Simulation summary

[rev-vdW-DF2//PBE0-D3(BJ)] gas-phase reaction CH2CHCHCCH2 → CH2CHCHCCH + H: ΔH_298K of reaction = 351.4 kJ mol⁻¹